[HSE06] CdPbSTe (Pmm2, No. 25), neutral Cd-on-Te antisite (next to 2 Cd and 4 Pb), 32-atom host supercell, chemical potentials taken from the elemental phases (remark: doubtful: it includes the strain energy of another functional's geometry): formation enthalpy = 1.57 eV
[PBEsol] InTi3N (C2/m, No. 12): Debye temperature ΘD from the average sound velocity = 460.3 K
[MS-PBEl] MoSi3C4 (Cm), (010) surface, 7.7 Å film: electron work function = 4.39 eV
[vdW-DF] WYN2 (Pnma, No. 62), (001) face, t_film = 10.4 Å (remark: doubtful: it includes the strain energy of another functional's geometry): surface energy γ = 2.23 J m-2